tetragonal YRu2Si2 [I4/mmm] by PBEsol → D(E) averaged from about 0.4 eV below to about 0.4 eV above EF 0.518 states/eV per atom
orthorhombic TiNbAl6 [Cmmm] by PBE → D(E) averaged from about 0.4 eV below to about 0.4 eV above EF 0.324 states/eV per atom
Li3TlTe3 [Pm-3m], Pb substituting for Tl, 1 in 8 by PBE (remark: doubtful) → D(E) averaged from about 0.4 eV below to about 0.4 eV above EF 0.395 states/eV per atom
orthorhombic RhPtO4 [Pmmm] by revPBE → D(E) averaged from about 0.4 eV below to about 0.4 eV above EF 0.568 states/eV per atom
Sn7Ge [P-43m], Ga substituting for Ge, 1 in 4 by r2SCAN (remark: doubtful) → D(E) averaged from about 0.4 eV below to about 0.4 eV above EF 0.122 states/eV per atom
Mg10InAs [Amm2], neutral As-on-Mg antisite (site 3 of 7), 36-atom cell by r2SCAN → D(E) averaged from about 0.4 eV below to about 0.4 eV above EF 0.381 states/eV per atom
InGaAsSb [R3m], Si substituting for Ga, 1 in 7 by PBEsol → D(E) averaged from about 0.4 eV below to about 0.4 eV above EF 0.165 states/eV per atom
orthorhombic BaTaNb2O6 [Amm2], neutral native niobium interstitial, supercell of 30 atoms by PBE → D(E) averaged from about 0.4 eV below to about 0.4 eV above EF 0.334 states/eV per atom
trigonal HfZrTiN3 [P3m1], fluorine substitutional on nitrogen (site 4 of 6), F doping level: 16.7% by WC → D(E) averaged from about 0.4 eV below to about 0.4 eV above EF 0.442 states/eV per atom
orthorhombic HfZr2TiN4 [Pmm2], neutral zirconium vacancy defect (site 1 of 2), supercell of 32 atoms by r2SCAN → D(E) averaged from about 0.4 eV below to about 0.4 eV above EF 0.292 states/eV per atom
tetragonal TaNb2Ru9 [P4/mmm], neutral niobium vacancy defect, supercell of 24 atoms by revPBE → D(E) averaged from about 0.4 eV below to about 0.4 eV above EF 1.232 states/eV per atom
tetragonal Ti3CN2 [I4/mmm], neutral titanium vacancy defect (next to 4 C and 2 N), supercell of 30 atoms by LDA → D(E) averaged from about 0.4 eV below to about 0.4 eV above EF 0.316 states/eV per atom
MgSc [R-3m], neutral Mg interstitial, 32-atom cell by PBEsol → D(E) averaged from about 0.4 eV below to about 0.4 eV above EF 1.010 states/eV per atom
monoclinic Hf2TiC3 [P2/m], scandium substitutional on hafnium (site 2 of 3), Sc doping level: 25% by PW91 → D(E) averaged from about 0.4 eV below to about 0.4 eV above EF 0.219 states/eV per atom
Ga4AlAs2Sb3 [R3m], neutral Ga vacancy (site 1 of 4), 30-atom cell by optB88-vdW → D(E) averaged from about 0.4 eV below to about 0.4 eV above EF 0.277 states/eV per atom
trigonal CoCu5 [P-3m1], palladium substitutional on copper (site 1 of 3), Pd doping level: 20% by rev-vdW-DF2 → D(E) averaged from about 0.4 eV below to about 0.4 eV above EF 0.653 states/eV per atom, spin polarization around the Fermi energy -46.81 %, M_tot per cell 1.758 μB, maximum local spin moment 1.668 μB